Crystal; Space group; System; Functional; Median mean free path (MFP) of heat-conducting phonons [nm]; Thermal-conductivity-weighted median phonon group velocity [km s⁻¹]; Median heat-carrier lifetime [ps]
La2CrO2Se2; P-1; at 600 K; r2SCAN meta-GGA; 6.3; 2.3; 2.8
InLa3S6; P21212, #18; 300 K; r2SCAN meta-GGA; 16; 2.0; 8.6